Computed values

Formula & System & Functional & Remark & Computed E_gap (counting any defect levels) [eV] \\
\hline
Gd-substituted AlN in the layered hexagonal phase, kept flat, with Gd at 16.7% cation-site occupancy & clamped to the wurtzite phase's (0001) plane at 0% biaxial strain, one quasi-random Al40Gd8N48 cell & HSE06 on r2SCAN+rVV10 geometries & this method missed its lab check; 4f levels left out & 3.16 \\